[DFT (r2SCAN)] Y3CHSe2 (P63/mmc): electronic permittivity by r2SCAN = 10.04
[DFT (r2SCAN)] hafnium titanium oxide (HfTi₂O₂) (Cmmm, No. 65): bulk modulus = 203 GPa